Computed values

clean Mo(110) surface, reaction MoO2Cl2 → MoO2Cl* + Cl* at a full inhibitor layer of HCOOH (bound by HCOOH → CHO2* + ½ H2; 7.2 per nm²), 1.54 nm² cell by rev-vdW-DF2//r2SCAN+rVV10 (remark: not checked against measurements) -> reaction energy from the separated reactants to the adsorbed products 0.60 eV
surface reaction CH3C(C)CH3* + O* ⟶ CH3C(C)CH2* + OH* on the Ru(0001) slab by optB88-vdW//rev-vdW-DF2 (remark: not checked against measurements) -> reaction energy with each species adsorbed separately 0.58 eV
the reaction cyclo[CCH2CH2CH(O)CHCH2CH2CH]* + O* → cyclo[CCH(O)CH2CH2CCHCH2CH2]* + OH* on Rh(111) by RPBE//rev-vdW-DF2 (remark: not checked against measurements) -> reaction energy with each species adsorbed separately -0.01 eV
a-SiO2 in the dried state (surface concentration of free OH: 1.4/nm²) with Si sites that are strained and exposed, reaction SiCl4 → SiCl3* + Cl* (opening one of the surface's Si-O bonds), 1.45 nm² cell by rev-vdW-DF2//r2SCAN+rVV10 (remark: not checked against measurements; one patch of a glass that a learned potential made; the slab has a lower form) -> reaction energy from the separated reactants to the adsorbed products -1.23 eV
the reaction Ir(acac)(CO)2* → Ir(CH3C(O)CC(CH3)O)(CO)2* + H* on Ir(111) precovered with 5.6 CO per nm², 1.61 nm² cell, acac: acetylacetonate by RPBE//rev-vdW-DF2 (remark: this method puts whole depositions too far uphill) -> reaction energy with each species adsorbed separately 0.46 eV
bare (100) face of TiN, reaction Ru(EtCp)2 → C14H17Ru* + H* (by C-H scission, on the surface's metal atoms; Ru(EtCp)2 = bis(ethylcyclopentadienyl)ruthenium) at a full inhibitor layer of trimethoxy(propyl)silane (bound by Si(nPr)(OMe)3 → SiC5H13O2* + CH3O*; 1.7 per nm²), less one molecule per cell,, 1.78 nm² cell by rev-vdW-DF2//r2SCAN+rVV10 (remark: not checked against measurements; its electronic state is in doubt; other bonds change too) -> reaction energy from the separated reactants to the adsorbed products 0.35 eV
Si(110) with H termination away from the reaction site, reaction GeH3* + H* → GeH2* + H2(g) (elimination from an adsorbed fragment; the group's H leaves with the other site's H) at two bonded surface atoms (Si-GeH3 and Si-H), 1.25 nm² cell by RPBE//r2SCAN+rVV10 (remark: not checked against measurements) -> reaction energy including product desorption, at the best site found 1.29 eV